[PBEsol] chalcopyrite P₂SnZn in I4̄2d, #122, Lu substituting for Sn (Lu(Sn)), sublattice concentration 1/10: substitution energy = -0.56 eV
[PBEsol] LiNbOsSn in F4̄3m, #216, (110)-oriented surface, 8.9 Å thick film: work function = 4.16 eV
[HSE06] KP₃Zn₄ in R3̄m, #166: calculated smallest direct gap = 1.353 eV
[PBEsol] BCa₂N in C2/m, #12: density of states within about 0.4 eV of the Fermi level = 0.344 states/eV per atom
[PBEsol] InSbSe2 in R-3m, (10-10) surface, 7.2 Å film: ionization potential = 4.71 eV
[PBEsol] Y5CuTe4 in I4/m, (110) surface, 13.4 Å film (remark: doubtful: the average over energy may be far from the value at the Fermi level itself, and can even change the other way): density of states within about 0.2 eV of the Fermi level = 0.501 states/eV per atom
[PBEsol] HfZrGe2O8 in Imm2: volume = 11.1 Å³ per atom
[PBEsol] UCu2Ge2 in I4/mmm, (100) surface, 4.0 Å film: net magnetic moment = 0.53 μB per atom
[PBEsol] BaAg5Zn2 in Immm, (100) surface, 10.4 Å film: density of states within about 0.2 eV of the Fermi level = 0.405 states/eV per atom
[EV93] Ga₂Sc₅Sn in Fmmm, #69, neutral Sc antisite on the Ga site (Sc(Ga)), supercell of 32 atoms: density of states within about 0.4 eV of the Fermi level = 1.123 states/eV per atom
[PBEsol] GaIn₂Sb₃ in C2/m, #12: volume = 25.7 Å³ per atom
[PET-OMAD-S (machine-learned potential)] Ca₂GaPt₄Si₃ in P4̄m2, #115, neutral interstitial H atom (Hᵢ), 40-atom supercell, referenced to the pure elements: formation energy = 0.24 eV
[vdW-DF3-opt2] Bi₂S₃ in R3̄c, #167, (0001)-oriented surface, 6.2 Å thick film: electron affinity = 4.08 eV
[PBEsol] C₃Si₂Ti in P3m1, #156, Hf substituting for Ti (Hf(Ti)), sublattice concentration 1/9: substitution energy = 0.37 eV
[r2SCAN] AsBa₄Br₅ in Immm, #71, (100)-oriented surface, 9.7 Å thick film: ionization potential = 3.19 eV
[r2SCAN+D3(BJ)] Hf₂S₄Se₂V in C2/m, #12, two-dimensional crystal, 2L: cleavage energy = 0.39 J/m²
[vdW-DF-cx] NbS₈Sn₃, neutral vacancy on the Sn sublattice (V(Sn)) (site 2 of 2) in a sheet, supercell of 36 atoms: work function = 6.32 eV
[vdW-DF3-opt2] Al₂Cu₂IrPtTi₂ in P4̄m2, #115, Pb substituting for Al (Pb(Al)), sublattice concentration 1/8 (remark: doubtful: it includes the strain energy of another functional's geometry): substitution energy = 2.18 eV
[LAK] InSc₃ in Pm3̄m, #221: density of states within about 0.4 eV of the Fermi level = 1.354 states/eV per atom
[SOGGA] Cr₃FeNb₂ in R3̄m, #166: density of states within about 0.4 eV of the Fermi level = 1.220 states/eV per atom, spin polarisation near the Fermi level = 10.23 %, largest spin moment on one atom = 1.427 μB
[PET-OMat-S (machine-learned potential)] Au₂K₂Te₄Th in C2/m, #12, (010)-oriented surface, 9.1 Å thick film: surface energy = 0.41 J/m²
[r2SCAN] MnPt₂Ta in I4/mmm, #139, (100)-oriented surface, 5.8 Å thick film: calculated band gap = 0.00 eV
[HSE06] Ti3V in Cmcm, (001) surface, 8.5 Å film: calculated band gap = 0.00 eV
[SevenNet-l3i5 (machine-learned potential)] InLa₆Zn in I4/mmm, #139 (remark: doubtful: it relaxed to a cell whose proportions differ from the given one's by over 8%): lowest optical phonon at the zone centre (negative if imaginary) = 15.68 cm⁻¹
[HSE06] AlGa₇N₅P₃ in Pm, #6: calculated gap between filled and empty levels = 0.091 eV
[r2SCAN] NiSiY in I4₁md, #109, Cu substituting for Ni (Cu(Ni)), sublattice concentration 1/10: density of states within about 0.4 eV of the Fermi level = 0.645 states/eV per atom
[HSE06] ScRhSi3 in Cmmm, (100) surface, 7.8 Å film: density of states within about 0.2 eV of the Fermi level = 0.338 states/eV per atom
[HSE06] As₄Fe₄PSb₃ in Cm, #8 (remark: doubtful): calculated band gap = 0.71 eV
[PBEsol] CdP₂Si in I4̄2d, #122, vanadium substituting for Cd, sublattice concentration 1/10: substitution energy = 0.98 eV
[BLYP] Br₆Cs₂Mn in Fm3̄m, #225, (111)-oriented surface, 12.2 Å thick film: ionization potential = 5.41 eV
[r2SCAN] Ge₄InSr₂Zn₃ in P4̄m2, #115, Si substituting for Ge (Si(Ge)) (site 3 of 3), with 25% silicon: lattice constant a = 4.481 Å, lattice constant c = 10.61 Å, mean distance from the doped site to its 5 nearest neighbours = 2.633 Å, change in volume per atom = -1.249 %
[r2SCAN] RuO2 in Pa-3, Ga substituting for Ru, 1 in 8: lattice constant a = 4.836 Å, mean distance from the doped site to its 6 nearest neighbours = 2.009 Å, change in volume per atom = -0.121 %